DFT results

isolated P⁰–Cs⁰ atom pair, lowest electronic state found, relative to the separated-atom limit by scalar-relativistic Hartree-Fock (remark: not checked against measurements) → interaction potential at an internuclear distance of 1.2 Å 81.84 eV, interaction potential at an internuclear distance of 1.3 Å 56.72 eV, interaction potential at an internuclear distance of 1.4 Å 39.02 eV, interaction potential at an internuclear distance of 1.5 Å 26.81 eV, interaction potential at an internuclear distance of 1.6 Å 18.51 eV, interaction potential at an internuclear distance of 1.8 Å 9.201 eV
isolated Cr⁰–Ni⁰ atom pair, lowest electronic state found, relative to the separated-atom limit by scalar-relativistic r2SCAN (remark: not checked against measurements) → interaction potential at an internuclear distance of 0.25 Å 7345.8 eV, interaction potential at an internuclear distance of 0.3 Å 4725.6 eV, interaction potential at an internuclear distance of 0.35 Å 3210.7 eV, interaction potential at an internuclear distance of 0.4 Å 2280.8 eV, interaction potential at an internuclear distance of 0.45 Å 1605.3 eV, interaction potential at an internuclear distance of 0.5 Å 1118.7 eV
isolated K⁰–Br⁰ atom pair, lowest electronic state found, relative to the separated-atom limit by scalar-relativistic Hartree-Fock (remark: not checked against measurements) → interaction potential at an internuclear distance of 1.1 Å 90.40 eV, interaction potential at an internuclear distance of 1.2 Å 62.37 eV, interaction potential at an internuclear distance of 1.3 Å 44.09 eV, interaction potential at an internuclear distance of 1.4 Å 32.05 eV, interaction potential at an internuclear distance of 1.5 Å 23.40 eV, interaction potential at an internuclear distance of 1.6 Å 17.05 eV
isolated Zr⁰–Ru⁰ atom pair, lowest electronic state found, relative to the separated-atom limit by scalar-relativistic r2SCAN (remark: not checked against measurements) → interaction potential at an internuclear distance of 0.7 Å 858.8 eV, interaction potential at an internuclear distance of 0.8 Å 514.8 eV, interaction potential at an internuclear distance of 0.9 Å 303.1 eV
isolated Re⁰–Pb⁰ atom pair, lowest electronic state found, relative to the separated-atom limit by scalar-relativistic CCSD(T) (remark: not checked against measurements; lacks spin-orbit coupling, which matters here) → interaction potential at an internuclear distance of 2.2 Å 0.044 eV, interaction potential at an internuclear distance of 2.4 Å -1.288 eV
isolated Ne⁰–Pb⁰ atom pair, lowest electronic state found, relative to the separated-atom limit by scalar-relativistic PBE0 (remark: not checked against measurements; lacks spin-orbit coupling, which matters here) → interaction potential at an internuclear distance of 2.6 Å 0.111 eV, interaction potential at an internuclear distance of 2.8 Å 0.035 eV
isolated He⁰–Ge⁰ atom pair, lowest electronic state found, relative to the separated-atom limit by scalar-relativistic r2SCAN (remark: not checked against measurements) → interaction potential at an internuclear distance of 2.2 Å 0.099 eV, interaction potential at an internuclear distance of 2.4 Å 0.043 eV
an isolated pair of neutral Ge and Re atoms, lowest electronic state found, relative to the separate atoms by scalar-relativistic LDA (remark: not checked against measurements; lacks spin-orbit coupling, which matters here) → interaction potential at an internuclear distance of 1 Å 175.6 eV, interaction potential at an internuclear distance of 1.1 Å 109.6 eV, interaction potential at an internuclear distance of 1.2 Å 69.02 eV, interaction potential at an internuclear distance of 1.3 Å 43.51 eV, interaction potential at an internuclear distance of 1.4 Å 26.49 eV, interaction potential at an internuclear distance of 1.5 Å 15.08 eV
isolated Ca⁰–Ba⁰ atom pair, lowest electronic state found, relative to the separated-atom limit by scalar-relativistic MP2 (remark: not checked against measurements) → interaction potential at an internuclear distance of 0.4 Å 3463.6 eV, interaction potential at an internuclear distance of 0.45 Å 2531.4 eV, interaction potential at an internuclear distance of 0.5 Å 1884.2 eV, interaction potential at an internuclear distance of 0.7 Å 638.4 eV, interaction potential at an internuclear distance of 0.8 Å 412.3 eV, interaction potential at an internuclear distance of 0.9 Å 279.4 eV
isolated Na⁰–Ta⁰ atom pair, lowest electronic state found, relative to the separated-atom limit by scalar-relativistic LDA (remark: not checked against measurements; lacks spin-orbit coupling, which matters here) → interaction potential at an internuclear distance of 1.5 Å 11.02 eV, interaction potential at an internuclear distance of 1.6 Å 7.358 eV, interaction potential at an internuclear distance of 1.8 Å 3.344 eV, interaction potential at an internuclear distance of 2 Å 1.362 eV, interaction potential at an internuclear distance of 2.2 Å 0.070 eV, interaction potential at an internuclear distance of 2.4 Å -0.670 eV
an isolated pair of neutral Kr and Pb atoms, lowest electronic state found, relative to the separate atoms by scalar-relativistic LDA (remark: not checked against measurements) → interaction potential at an internuclear distance of 0.35 Å 10053.0 eV, interaction potential at an internuclear distance of 0.4 Å 6945.7 eV, interaction potential at an internuclear distance of 0.45 Å 4890.7 eV, interaction potential at an internuclear distance of 0.5 Å 3487.3 eV, interaction potential at an internuclear distance of 0.6 Å 1896.1 eV, interaction potential at an internuclear distance of 0.7 Å 1113.4 eV
isolated Na⁰–Ga⁰ atom pair, lowest electronic state found, relative to the separated-atom limit by scalar-relativistic r2SCAN (remark: not checked against measurements) → interaction potential at an internuclear distance of 1 Å 54.47 eV, interaction potential at an internuclear distance of 1.1 Å 34.60 eV, interaction potential at an internuclear distance of 1.2 Å 22.76 eV, interaction potential at an internuclear distance of 1.3 Å 15.45 eV, interaction potential at an internuclear distance of 1.4 Å 10.76 eV, interaction potential at an internuclear distance of 1.5 Å 7.624 eV
isolated Sn⁰–Pt⁰ atom pair, lowest electronic state found, relative to the separated-atom limit by scalar-relativistic PBE0 (remark: not checked against measurements; lacks spin-orbit coupling, which matters here) → interaction potential at an internuclear distance of 1.8 Å 4.089 eV, interaction potential at an internuclear distance of 2 Å -1.758 eV, interaction potential at an internuclear distance of 2.2 Å -3.731 eV
isolated Fe⁰–Te⁰ atom pair, lowest electronic state found, relative to the separated-atom limit by scalar-relativistic MP2 (remark: not checked against measurements) → interaction potential at an internuclear distance of 0.7 Å 645.5 eV, interaction potential at an internuclear distance of 0.8 Å 397.8 eV, interaction potential at an internuclear distance of 0.9 Å 252.3 eV, interaction potential at an internuclear distance of 1 Å 161.4 eV, interaction potential at an internuclear distance of 1.3 Å 40.88 eV, interaction potential at an internuclear distance of 1.4 Å 25.61 eV
an isolated pair of neutral He and Cs atoms, lowest electronic state found, relative to the separate atoms by scalar-relativistic MP2 (remark: not checked against measurements; less sure, as one determinant describes the pair poorly) → interaction potential at an internuclear distance of 0.1 Å 7346.2 eV
isolated Mn⁰–Pd⁰ atom pair, lowest electronic state found, relative to the separated-atom limit by scalar-relativistic r2SCAN (remark: not checked against measurements) → interaction potential at an internuclear distance of 1.2 Å 44.10 eV, interaction potential at an internuclear distance of 1.3 Å 27.67 eV, interaction potential at an internuclear distance of 1.4 Å 16.99 eV, interaction potential at an internuclear distance of 1.5 Å 9.724 eV, interaction potential at an internuclear distance of 1.6 Å 5.043 eV, interaction potential at an internuclear distance of 1.8 Å 0.027 eV
an isolated pair of neutral H and Li atoms, lowest electronic state found, relative to the separate atoms by scalar-relativistic MP2 (remark: not checked against measurements; less sure, as one determinant describes the pair poorly) → interaction potential at an internuclear distance of 0.25 Å 65.25 eV, interaction potential at an internuclear distance of 0.3 Å 47.95 eV, interaction potential at an internuclear distance of 0.35 Å 36.90 eV, interaction potential at an internuclear distance of 0.4 Å 29.30 eV, interaction potential at an internuclear distance of 0.45 Å 23.68 eV
an isolated pair of neutral S and Lu atoms, lowest electronic state found, relative to the separate atoms by scalar-relativistic MP2 (remark: not checked against measurements) → interaction potential at an internuclear distance of 1 Å 119.7 eV, interaction potential at an internuclear distance of 1.3 Å 30.57 eV, interaction potential at an internuclear distance of 1.4 Å 18.99 eV, interaction potential at an internuclear distance of 1.5 Å 10.91 eV, interaction potential at an internuclear distance of 1.6 Å 4.984 eV, interaction potential at an internuclear distance of 1.8 Å -1.769 eV
isolated B⁰–Sb⁰ atom pair, lowest electronic state found, relative to the separated-atom limit by scalar-relativistic ωB97M-V (remark: not checked against measurements) → interaction potential at an internuclear distance of 1.5 Å 3.119 eV, interaction potential at an internuclear distance of 1.6 Å 0.864 eV, interaction potential at an internuclear distance of 1.8 Å -1.417 eV, interaction potential at an internuclear distance of 2 Å -2.189 eV
isolated Be⁰–As⁰ atom pair, lowest electronic state found, relative to the separated-atom limit by scalar-relativistic CCSD(T) (remark: not checked against measurements) → interaction potential at an internuclear distance of 0.8 Å 65.43 eV, interaction potential at an internuclear distance of 0.9 Å 43.11 eV, interaction potential at an internuclear distance of 1 Å 29.16 eV, interaction potential at an internuclear distance of 1.1 Å 19.80 eV, interaction potential at an internuclear distance of 1.2 Å 13.24 eV, interaction potential at an internuclear distance of 1.3 Å 8.663 eV
isolated Te⁰–Hg⁰ atom pair, lowest electronic state found, relative to the separated-atom limit by scalar-relativistic CCSD(T) (remark: not checked against measurements) → interaction potential at an internuclear distance of 1.5 Å 39.42 eV, interaction potential at an internuclear distance of 1.6 Å 25.49 eV, interaction potential at an internuclear distance of 1.8 Å 10.29 eV, interaction potential at an internuclear distance of 2 Å 3.732 eV, interaction potential at an internuclear distance of 2.2 Å 1.048 eV, interaction potential at an internuclear distance of 2.4 Å 0.121 eV
an isolated pair of neutral Zr and Pb atoms, lowest electronic state found, relative to the separate atoms by scalar-relativistic MP2 (remark: not checked against measurements) → interaction potential at an internuclear distance of 0.5 Å 3798.3 eV, interaction potential at an internuclear distance of 0.6 Å 2096.1 eV, interaction potential at an internuclear distance of 0.7 Å 1233.4 eV, interaction potential at an internuclear distance of 0.8 Å 741.8 eV, interaction potential at an internuclear distance of 0.9 Å 456.0 eV, interaction potential at an internuclear distance of 1 Å 289.1 eV
isolated Tc⁰–Os⁰ atom pair, lowest electronic state found, relative to the separated-atom limit by scalar-relativistic CCSD(T) (remark: not checked against measurements; lacks spin-orbit coupling, which matters here; less sure, as one determinant describes the pair poorly) → interaction potential at an internuclear distance of 1.8 Å -1.048 eV
isolated C⁰–Sn⁰ atom pair, lowest electronic state found, relative to the separated-atom limit by scalar-relativistic ωB97M-V (remark: not checked against measurements) → interaction potential at an internuclear distance of 0.45 Å 863.2 eV, interaction potential at an internuclear distance of 0.5 Å 644.2 eV, interaction potential at an internuclear distance of 0.6 Å 362.4 eV, interaction potential at an internuclear distance of 0.7 Å 209.9 eV, interaction potential at an internuclear distance of 0.8 Å 126.2 eV, interaction potential at an internuclear distance of 0.9 Å 78.17 eV
isolated Ir⁰–Au⁰ atom pair, lowest electronic state found, relative to the separated-atom limit by scalar-relativistic MP2 (remark: not checked against measurements; lacks spin-orbit coupling, which matters here) → interaction potential at an internuclear distance of 2.4 Å -2.360 eV
isolated Pd⁰–Tl⁰ atom pair, lowest electronic state found, relative to the separated-atom limit by scalar-relativistic Hartree-Fock (remark: not checked against measurements) → interaction potential at an internuclear distance of 0.4 Å 8291.9 eV, interaction potential at an internuclear distance of 0.45 Å 5787.4 eV, interaction potential at an internuclear distance of 0.5 Å 4166.9 eV, interaction potential at an internuclear distance of 0.6 Å 2320.6 eV, interaction potential at an internuclear distance of 0.7 Å 1342.4 eV, interaction potential at an internuclear distance of 0.8 Å 794.2 eV
isolated He⁰–Rb⁰ atom pair, lowest electronic state found, relative to the separated-atom limit by scalar-relativistic ωB97M-V (remark: not checked against measurements) → interaction potential at an internuclear distance of 0.07 Å 8898.9 eV, interaction potential at an internuclear distance of 0.1 Å 5216.6 eV, interaction potential at an internuclear distance of 0.125 Å 3629.9 eV, interaction potential at an internuclear distance of 0.15 Å 2635.7 eV, interaction potential at an internuclear distance of 0.2 Å 1517.4 eV, interaction potential at an internuclear distance of 0.25 Å 961.1 eV
an isolated pair of neutral Ca and Au atoms, lowest electronic state found, relative to the separate atoms by scalar-relativistic PBE0 (remark: not checked against measurements) → interaction potential at an internuclear distance of 0.7 Å 694.5 eV, interaction potential at an internuclear distance of 0.8 Å 409.7 eV, interaction potential at an internuclear distance of 0.9 Å 249.4 eV, interaction potential at an internuclear distance of 1 Å 156.4 eV, interaction potential at an internuclear distance of 1.1 Å 100.0 eV, interaction potential at an internuclear distance of 1.2 Å 64.51 eV
isolated Ar⁰–Rb⁰ atom pair, lowest electronic state found, relative to the separated-atom limit by scalar-relativistic MP2 (remark: not checked against measurements) → interaction potential at an internuclear distance of 0.4 Å 2422.7 eV, interaction potential at an internuclear distance of 0.45 Å 1747.0 eV, interaction potential at an internuclear distance of 0.5 Å 1270.1 eV, interaction potential at an internuclear distance of 0.6 Å 729.6 eV, interaction potential at an internuclear distance of 0.7 Å 459.9 eV, interaction potential at an internuclear distance of 0.8 Å 305.9 eV
isolated Ne⁰–Te⁰ atom pair, lowest electronic state found, relative to the separated-atom limit by scalar-relativistic LDA (remark: not checked against measurements) → interaction potential at an internuclear distance of 1.8 Å 2.771 eV, interaction potential at an internuclear distance of 2 Å 1.551 eV, interaction potential at an internuclear distance of 2.2 Å 0.871 eV, interaction potential at an internuclear distance of 2.4 Å 0.374 eV, interaction potential at an internuclear distance of 2.6 Å 0.134 eV, interaction potential at an internuclear distance of 2.8 Å 0.026 eV
isolated Li⁰–Xe⁰ atom pair, lowest electronic state found, relative to the separated-atom limit by scalar-relativistic MP2 (remark: not checked against measurements) → interaction potential at an internuclear distance of 0.4 Å 690.3 eV, interaction potential at an internuclear distance of 0.45 Å 518.2 eV, interaction potential at an internuclear distance of 0.5 Å 397.4 eV, interaction potential at an internuclear distance of 0.6 Å 241.0 eV, interaction potential at an internuclear distance of 0.7 Å 150.5 eV, interaction potential at an internuclear distance of 0.8 Å 97.73 eV
isolated P⁰–Zn⁰ atom pair, lowest electronic state found, relative to the separated-atom limit by scalar-relativistic ωB97M-V (remark: not checked against measurements) → interaction potential at an internuclear distance of 0.2 Å 8564.0 eV, interaction potential at an internuclear distance of 0.25 Å 5359.0 eV, interaction potential at an internuclear distance of 0.3 Å 3498.2 eV, interaction potential at an internuclear distance of 0.35 Å 2351.6 eV, interaction potential at an internuclear distance of 0.4 Å 1635.4 eV, interaction potential at an internuclear distance of 0.45 Å 1178.6 eV